Calculated properties

Compound; Symmetry; Theory; Result
La4SbSeS2; Pmmm; r2SCAN; average nearest-neighbor distance around S (CN = 6) 3.066 Å
Zn2Ca2S3O; Pmm2, no. 25; PBEsol; average nearest-neighbor distance around S (CN = 6) 2.659 Å
La8P4S3; C2/m; r2SCAN; average nearest-neighbor distance around S (CN = 6) 2.993 Å
YLaNa2Te2S2; P2/m, no. 10; PBEsol; "average nearest-neighbor distance around S (CN = 6) 3.080 Å; average nearest-neighbor distance around Te (CN = 6) 3.059 Å"
Pd4Ba8TeS3; C2/m, no. 12; HSE06; "average nearest-neighbor distance around S (CN = 6) 3.267 Å; average nearest-neighbor distance around Te (CN = 6) 3.360 Å"
MgCa5TeS5; Cm, no. 8; r2SCAN; "average nearest-neighbor distance around S (CN = 6) 2.852 Å; average nearest-neighbor distance around Te (CN = 6) 3.016 Å"
PdLa4PS2; P2/m, no. 10; r2SCAN; average nearest-neighbor distance around S (CN = 6) 2.991 Å
Sn2Ge6Se6TeS; Imm2, no. 44; HSE06; average nearest-neighbor distance around S (CN = 6) 2.884 Å
ZrMgLi2S4; P2/m, no. 10; PBEsol; average nearest-neighbor distance around S (CN = 6) 2.589 Å
La6Ba2Te3S5; Imm2, no. 44; PBEsol; average nearest-neighbor distance around S (CN = 6) 3.056 Å
Sn2Pb6Te5S3; Cm, no. 8; r2SCAN; "average nearest-neighbor distance around S (CN = 6) 3.147 Å; average nearest-neighbor distance around Te (CN = 6) 3.229 Å"